DFT results

r2SCAN meta-GGA gives Li4Rh2B (#139) a volume of 16.3 Å³ per atom.
r2SCANh predicts that NaCa6Ni3O12 (#5) has a volume of 11.3 Å³ per atom.